Calculated properties

Q: What does harmonic transition-state theory on optB88-vdW//rev-vdW-DF2 give for NH3(ads) → NH2(ads) + H(ads) on Mo(110) at a CH2CHCH2 precoverage of 1.8 nm⁻² (1.12 nm² cell) (remark: the same calculation in rev-vdW-DF2 missed its lab check on clean surfaces' barriers; any barrier to entering the layer is left out)?
A: The log10(reaction probability per collision from the gas) at 300 °C, site blocking by the layer ignored is -0.4.